Formula & Symmetry & Functional & Incompressibility [GPa] \\
\hline
Ta$_5$HfC$_6$ & P$\bar{3}$m1, #164 & PET-OMAD-S (machine-learned potential) & 294 \\